Calculated properties

amorphous InGaZnO4 with 6.9 OH per nm², band of the O-H stretch of hydrogen-bonded OH bonded to Ga and In (one mode per cell) at the reacting site after the step O-H* + O-SiH2(NEt2)* → (O)2SiH2* + HNEt2 (earlier: SiH2(NEt2)2 binds at O-H and loses NEt2 as HNEt2), 1.2 nm² cell / rev-vdW-DF2 (remark: such values missed their lab check in r2SCAN+rVV10; one small patch, and a learned potential made the glass; the product may have lower forms) / harmonic wavenumber: 3161 cm-1
β-Si3N4(0001) with 6.0 NH2 and 6.0 NH per nm², band of the bend of NH bonded to two Si (mixed with the rock of BH2 bonded to B and N; the 3rd highest in wavenumber of 3 such; one mode per cell) at the reacting site after the step N-H* + B2H6 → N-B2H5* + H2, 1.5 nm² cell / r²SCAN+rVV10 (remark: such values missed their lab check in r2SCAN+rVV10; the product may have lower forms) / harmonic wavenumber: 799 cm-1
α-cristobalite SiO2(101) with 4.9 single silanols per nm², band of the bend of SH bonded to Hf (mixed with the torsion of OH bonded to Si; one mode per cell) at the reacting site after the step O-HfBr3* + H2S → O-HfBr2(SH)* + HBr (earlier: HfBr4 binds at O-H and loses Br as HBr), 1.6 nm² cell / HSE06-D3(BJ) (remark: such values missed their lab check in r2SCAN+rVV10; the product may have lower forms) / harmonic wavenumber: 620 cm-1
hydroxylated m-HfO2(-111) surface (OH coverage: 2.3 nm⁻² terminal, 2.3 nm⁻² bridging), band of the bend of OH bonded to two Hf (the 5th highest in wavenumber of 5 such; one mode per cell) at the reacting site after the step O-H* + TiCl4 → O-TiCl3* + HCl, 1.3 nm² cell / r²SCAN+rVV10 (remark: such values missed their lab check in r2SCAN+rVV10; the product may have lower forms) / harmonic wavenumber: 629 cm-1 / harmonic wavenumber with D in place of H: 469 cm-1